DFT results

r2SCAN+rVV10 predicts that a neutral Ge atom on Si's site in biaxially strained (+1.5%) clean Si(001)-(2×1) (surface cell area 2.44 nm²) has a mean length of the Ge atom's bonds to the host (in the top atomic layer) of 2.47 Å, a mean length of the Ge atom's bonds to the host (in the second atomic layer) of 2.43 Å, a mean length of the Ge atom's bonds to the host (in the third atomic layer (between the dimer rows)) of 2.44 Å, a mean length of the Ge atom's bonds to the host (in the third atomic layer (under a dimer row)) of 2.42 Å, a mean length of the Ge atom's bonds to the host (in the fourth atomic layer (between the dimer rows)) of 2.43 Å and a mean length of the Ge atom's bonds to the host (in the fourth atomic layer (under a dimer row)) of 2.39 Å.